r2SCAN+rVV10 predicts that a KCl(110) (Fm-3m)/Na2Te(110) (Fm-3m) junction, fit 3 has a work of interfacial separation of 0.308 J m-2, a shortest distance across the interface of 2.81 Å and an interface dipole Δ of -1.04 eV.

r2SCAN+rVV10 predicts that a ScSi(111) (Cmcm)/Ni3Sn4(100) (C2/m) junction has a shortest distance across the interface of 2.20 Å.

r2SCAN+rVV10 predicts that the hafnium nitride Hf3N2 [Immm] has a modulus of rigidity (G) of 116 GPa and an elastic modulus (E) of 296 GPa.

r2SCAN+rVV10 with HSE06 band edges gives a film of CaO(100) (Fm-3m) on SrGd2O4(001) (Pnma) (remark: 4f levels left out) a barrier height for holes going from the film to the substrate of 0.110 eV and a barrier height for electrons going from the substrate to the film of 0.334 eV.